Computed values

LAK on r2SCAN geometries run on Zn2SnO4 (P4122) doped with Ti on 3.12% of the Zn sites (7.7×10²⁰ cm⁻³), periodic array of neutral dopants, site beside 6 O, at the undoped r2SCAN lattice, no spin-orbit coupling (remark: not checked against measurements) finished: carrier group velocity at the Fermi surface divided by that of the pristine host band, corrected for the array's zone folding = 0.97, spectral weight retained by the unfolded band at EF = 98 %, relative Ti weight in the band's Fermi-surface states = 1.6 %, projected weight of the undoped band on the atom to be replaced, at the Fermi surface = 0.6 %